Simulation summary

According to rev-vdW-DF2, c-[C(CH₃)CH(O)CHCCH]* + O* → c-[C(CH₃)CCCHCH(O)]* + OH* on Ir(100) (remark: this method missed its lab check) has a barrier height from the separately adsorbed reactants of 1.32 eV.